Calculated properties

| formula | symmetry | system | theory | remark | result |
|---|---|---|---|---|---|
| Ti4NbW3Cu4 | P-1 | - | r2SCAN+SOC | - | density of electronic states g(E) within roughly 0.4 eV on either side of the Fermi level 0.634 states/eV per atom |
| Ti₂MnPt₂CoAl₂ | C2 | - | DFT-HSE06 | not the ground state | density of electronic states g(E) within roughly 0.4 eV on either side of the Fermi level 0.073 states/eV per atom; spin polarization near EF 67.76 %; largest atomic spin magnetic moment 1.836 μB |
| Y₅Sn₃N₈ | R3̄m | - | r2SCAN+SOC | - | density of electronic states g(E) within roughly 0.4 eV on either side of the Fermi level 0.427 states/eV per atom |
| TaW₃SSe₇ | P3m1 | - | vdW-DF-cx | - | density of electronic states g(E) within roughly 0.4 eV on either side of the Fermi level 0.199 states/eV per atom |
| Rh5Co | P4/mmm | -3% uniaxial strain along [001] | DFT-PBEsol | - | density of electronic states g(E) within roughly 0.4 eV on either side of the Fermi level 1.378 states/eV per atom; largest atomic spin magnetic moment 1.571 μB; strain energy 10.42 meV atom⁻¹; applied uniaxial stress (σ > 0 for tension) -8.387 GPa |
| Nb₃W₄Mo | P4/mmm | - | DFT (LDA) | - | density of electronic states g(E) within roughly 0.4 eV on either side of the Fermi level 0.533 states/eV per atom |
| PtNb₂S₆ | P1̄ | chemically ordered, Cm | rev-vdW-DF2 | - | density of electronic states g(E) within roughly 0.4 eV on either side of the Fermi level 0.451 states/eV per atom; ΔE vs. C2/m order 0.002 meV atom⁻¹ |
| HfTi2Cr2N5 | R3m | R3m order with 10% unlike pairs | DFT-PBEsol | not the ground state | density of electronic states g(E) within roughly 0.4 eV on either side of the Fermi level 0.490 states/eV per atom; spin polarization near EF 22.02 %; largest atomic spin magnetic moment 2.244 μB; ΔE vs. R3̄m order 28.71 meV atom⁻¹ |
| HfZrVTe₆ | Cm | alternating spin-up and spin-down (010) planes | rVV10 | - | density of electronic states g(E) within roughly 0.4 eV on either side of the Fermi level 0.540 states/eV per atom; largest atomic spin magnetic moment 1.638 μB |
| Mn₂PdAl₃ | P4/mmm | alternating spin-up and spin-down (110) planes | DFT-r2SCAN | - | density of electronic states g(E) within roughly 0.4 eV on either side of the Fermi level 0.482 states/eV per atom; largest atomic spin magnetic moment 2.872 μB |
| SrNb₂O₅ | Cmmm | - | DFT-PBEsol | - | density of electronic states g(E) within roughly 0.4 eV on either side of the Fermi level 0.216 states/eV per atom; modulus of rigidity (Hill average) 104.4 GPa; Young's modulus E in the Hill approximation 267.3 GPa; maximum phonon frequency at Γ (simulation cell) 662.4 1/cm; polycrystalline Poisson's ratio ν (Hill average) 0.280; longitudinal sound velocity vl (polycrystalline) 7.550 km s⁻¹ |
| TiCo₆Si₅ | Cmmm | pressure: 1.5 GPa | DFT-r2SCAN | - | density of electronic states g(E) within roughly 0.4 eV on either side of the Fermi level 0.368 states/eV per atom; spin polarization near EF 21.99 %; largest atomic spin magnetic moment 1.103 μB |
| La₄Zn₄Al₃In | Pm | under uniaxial strain of -2.25% in the [100] direction, other dimensions fixed | rev-vdW-DF2 | - | density of electronic states g(E) within roughly 0.4 eV on either side of the Fermi level 0.606 states/eV per atom |
| Mn₅PtCo₆ | Cmmm | - | mBEEF | doubtful: the average over energy may be far from the value at the Fermi level itself, and can even change the other way | density of electronic states g(E) within roughly 0.4 eV on either side of the Fermi level 0.743 states/eV per atom |
| HfCoSi | Pnma | (001)-plane biaxial strain: +2.4% | revTPSS | - | density of electronic states g(E) within roughly 0.4 eV on either side of the Fermi level 0.685 states/eV per atom |
| CaAgCl₄ | I4/mcm | - | optB88-vdW | - | density of electronic states g(E) within roughly 0.4 eV on either side of the Fermi level 0.388 states/eV per atom |
| Rh₃Ni₃Ru₂Al₈ | P4/mmm | ordered, space group P4/mmm, 83% unlike pairs | DFT (LDA) | - | density of electronic states g(E) within roughly 0.4 eV on either side of the Fermi level 0.375 states/eV per atom |
| PtCoNi2Si8 | R-3m | at 6 GPa | HISS | - | density of electronic states g(E) within roughly 0.4 eV on either side of the Fermi level 0.114 states/eV per atom |
| Fe₂PtPd₄Ni₅ | Pm | (001)-plane biaxial strain: +2.25% | SCAN | - | density of electronic states g(E) within roughly 0.4 eV on either side of the Fermi level 0.753 states/eV per atom; spin polarization near EF -61.66 %; largest atomic spin magnetic moment 3.333 μB |
| Ba₂Bi₂S₇ | Imma | - | DFT-r2SCAN | doubtful | density of electronic states g(E) within roughly 0.4 eV on either side of the Fermi level 0.234 states/eV per atom |
| Mn7CuO8 | P4/mmm | on the lattice of Mg7CuO8 | DFT-r2SCAN | - | density of electronic states g(E) within roughly 0.4 eV on either side of the Fermi level 0.336 states/eV per atom; spin polarization near EF 47.64 %; modulus of rigidity (Hill average) 54.00 GPa; Young's modulus E in the Hill approximation 150.2 GPa; second-order elastic constant C11 287.2 GPa; second-order elastic constant C12 211.0 GPa |
| Hf₂TiIrO₈ | C2/m | (001)-plane biaxial strain: -3% | vdW-DF2 | - | density of electronic states g(E) within roughly 0.4 eV on either side of the Fermi level 0.355 states/eV per atom; spin polarization near EF -38.19 %; largest atomic spin magnetic moment 0.597 μB |
| Ni₅Ag₃In₄ | P3m1 | - | DFT-r2SCAN | - | density of electronic states g(E) within roughly 0.4 eV on either side of the Fermi level 0.581 states/eV per atom |
| W₂V₂S₅Te₃ | Pm | -2.25% biaxial strain in (100), no Poisson relaxation | OFR2 | - | density of electronic states g(E) within roughly 0.4 eV on either side of the Fermi level 0.543 states/eV per atom |
| ZrTaV4 | Cm | - | AM05 | - | density of electronic states g(E) within roughly 0.4 eV on either side of the Fermi level 1.532 states/eV per atom |
| Sc₄Mn₄PbSi₃ | I4mm | NM calculation | rMS-RPBEl | - | density of electronic states g(E) within roughly 0.4 eV on either side of the Fermi level 0.803 states/eV per atom |
| Co₆LiZnGa₄ | I4/mmm | - | SG4 | - | density of electronic states g(E) within roughly 0.4 eV on either side of the Fermi level 0.896 states/eV per atom |
| Ca2Cu6P5 | I4/mmm | -2.4% biaxial strain in the (001) plane, other dimensions held | r2SCAN+D3(BJ) | - | density of electronic states g(E) within roughly 0.4 eV on either side of the Fermi level 0.182 states/eV per atom |
| W₄MoGe₃ | I4/mcm | - | optPBE-vdW | - | density of electronic states g(E) within roughly 0.4 eV on either side of the Fermi level 0.642 states/eV per atom |
| Al₃In₃P₂N₃Sb | Pmm2 | (100)-plane biaxial strain: -0.5% | DFT-PBEsol | - | density of electronic states g(E) within roughly 0.4 eV on either side of the Fermi level 0.256 states/eV per atom; strain energy 0.506 meV atom⁻¹; average of the two in-plane principal stresses (tension taken as positive) -0.622 GPa |
| Ni₈Bi₂P | Immm | - | DFT-HSE06 | - | density of electronic states g(E) within roughly 0.4 eV on either side of the Fermi level 0.470 states/eV per atom |
| Zr₈Zn₄InGa₃ | Immm | (010)-plane biaxial strain: -3% | DFT-r2SCAN | - | density of electronic states g(E) within roughly 0.4 eV on either side of the Fermi level 0.670 states/eV per atom; strain energy 13.64 meV atom⁻¹; average of the two in-plane principal stresses (tension taken as positive) -3.818 GPa |